β-Ga2O3, Al(Ga)-Fe(Ga) complex, q = 0, S = 5/2, 6-fold and 6-fold coordinated Ga sites with mean O–Ga distances of 2.00 and 2.00 Å, approximate C1 symmetry
functional: PBEsol on HSE06 geometries
sum of Al atomic spin populations: 0.00 electrons
sum of Fe atomic spin populations: 4.06 electrons
sum of Ga atomic spin populations: 0.06 electrons
sum of O atomic spin populations: 0.88 electrons

wurtzite AlN, Li(Al)-O(N) complex, q = +1, S = 1, approx. Cs point group
functional: r2SCAN on HSE06 geometries
sum of Al atomic spin populations: 0.00 electrons
sum of Li atomic spin populations: 0.07 electrons
sum of N atomic spin populations: 1.92 electrons
sum of O atomic spin populations: 0.00 electrons

alpha-Al2O3 (R-3c, #167), Ir(i), -2 charge state, S = 1/2, symmetry close to C1
functional: HSE06
remark: a lower, rearranged state exists
sum of Al atomic spin populations: 0.03 electrons
sum of Ir atomic spin populations: 0.66 electrons
sum of O atomic spin populations: 0.30 electrons

4H-SiC, Al(Si)-B(C) complex, 4H phase, S = 1/2 center at the Si h site and C k site, net charge -1 e, local symmetry close to Cs
functional: PBEsol on HSE06 geometries
sum of Al atomic spin populations: 0.13 electrons
sum of B atomic spin populations: 0.41 electrons
sum of C atomic spin populations: 0.36 electrons
sum of Si atomic spin populations: 0.11 electrons

rutile SnO2 (P42/mnm), Al on Sn's site next to N on O's site, charge -1, spin 1/2, about C2v symmetry
functional: HSE06
sum of Al atomic spin populations: -0.01 electrons
sum of N atomic spin populations: 0.94 electrons
sum of O atomic spin populations: 0.08 electrons
sum of Sn atomic spin populations: -0.01 electrons

diamond-cubic Ge, Al(Ge)-S(Ge) complex, experimental lattice constants, 0 charge state, S = 1/2, approximate C_3v symmetry
functional: HSE06
remark: the cell is far too small for this state; sensitive to the k-mesh
sum of Al atomic spin populations: 0.01 electrons
sum of Ge atomic spin populations: 0.93 electrons
sum of S atomic spin populations: 0.06 electrons

HfZrO4 (Pc), Al on Zr's site next to W on Hf's site, polar orthorhombic phase, Hf and Zr in alternate (001) planes, charge +2, spin 1/2, about C1 symmetry
functional: DD-PBE0 on HSE06 geometries
sum of Al atomic spin populations: -0.01 electrons
sum of Hf atomic spin populations: -0.01 electrons
sum of O atomic spin populations: 1.02 electrons
sum of W atomic spin populations: 0.00 electrons
sum of Zr atomic spin populations: -0.01 electrons

zircon-type ZrSiO4, Al(Si), Q = 0, S = 1/2, point group ~Cs
functional: DD-PBE0 on HSE06 geometries
remark: a lower, rearranged state exists
sum of Al atomic spin populations: -0.01 electrons
sum of O atomic spin populations: 1.03 electrons
sum of Si atomic spin populations: 0.00 electrons
sum of Zr atomic spin populations: -0.02 electrons